Computed values

Within LDA, CuBiH4 in Cmmm is found to have a D(EF) of 0.213 states/eV per atom.
NaPt3Al in P6/mmm (-1% uniaxial strain along [0001]) was studied in PBE, where its ⟨ε⊥⟩ equals 0.275 %.
Within PBE, W6CdPbSe6 in No. 174 is found to have a lattice constant a of 9.018 Å, a lattice parameter c of 4.523 Å, a crystal density of 9.886 g/cm^3 and an average distance from each atom to its closest neighbor of 2.758 Å.
ordered W0.5Mo0.5Al2 in No. 22 was studied in EAM (force field) (remark: doubtful: it relaxed to a cell whose proportions differ from the given one's by over 8%), where its average volume per atom equals 16.4 Å³ per atom.
A sheet of AlB3N2P2 (+1.5% biaxial strain in its plane) was studied in PBEsol, where its calculated lowest direct bandgap equals 2.307 eV.
Cs2KCrO3 in No. 198 was studied in r2SCAN, where its largest atomic spin magnetic moment equals 2.690 μB.
ScZnInO4 in R3m (+0.75% biaxial strain in the (11-20) plane) was studied in LDA, where its calculated lowest direct bandgap equals 1.655 eV.
Within PBE+D3(BJ), bulk Janus 3R-MoSSe (+1% biaxial strain in the (0001) plane) is found to have an effective mass of electrons of 0.61 m0.
YSeH in No. 187 (+0.5% biaxial strain in the (0001) plane) was studied in PBE (remark: without LO-TO splitting), where its ω_max(Γ) equals 1029 cm^-1.
Within PBE, Ca2FeSbO6 in P21/m (at 4.5 GPa) (remark: not the ground state) is found to have an average DOS within approximately ±0.4 eV of the Fermi level of 0.205 states/eV per atom, a spin polarization around the Fermi energy of -51.75 % and a largest atomic spin magnetic moment of 3.630 μB.
Within PBE0@PBE, wurtzite aluminum arsenide in No. 186 is found to have a calculated bandgap energy of 3.03 eV. Measurements on AlAs (F-43m) find a band gap of 2.16 eV (298 K).
Within PET-OMat-S (machine-learned potential), AgLu2Ge2 in No. 127 is found to have an average volume per atom of 20.7 Å³ per atom.